With HSE06, we obtain for IrSnTe4 (P2/m, no. 10) (P2/m-ordered, unlike-pair fraction 67%) (remark: doubtful: it includes the strain energy of another functional's geometry) a relative energy vs. C2/m ordering of -13.42 meV/atom.
With rVV10, we obtain for HfTiSe4 (C2/c, no. 15) a relative energy vs. C2/m ordering of -1.272 meV/atom.
Calculations on TaNb2MoC4 (P-1) (P-1 order) with LDA (remark: doubtful: it includes the strain energy of another functional's geometry) yield a relative energy vs. C2/m ordering of -2.934 meV/atom.
Calculations on WSeTe (P-1, no. 2) (P-1 configuration) with LDA (remark: doubtful: it includes the strain energy of another functional's geometry) yield a relative energy vs. C2/m ordering of 42.22 meV/atom.
With HSE12, we obtain for Li2SnI4 (P1, no. 1) (P1-ordered, unlike-pair fraction 38%) (remark: doubtful: it includes the strain energy of another functional's geometry) a relative energy vs. C2/m ordering of 3.939 meV/atom.
Calculations on SnTeS4 (P-1) (P-1 order with 50% unlike pairs) with r2SCAN+D3(BJ) yield a relative energy vs. C2/m ordering of -7.521 meV/atom.
With PET-MAD-S 1.6 (machine-learned potential), we obtain for WAlO4 (I41/a, no. 88) a relative energy vs. C2/m ordering of 139.3 meV/atom.
With rSCAN, we obtain for VCrB2 (Cm, no. 8) (remark: doubtful: it includes the strain energy of another functional's geometry) a relative energy vs. C2/m ordering of -2.814 meV/atom.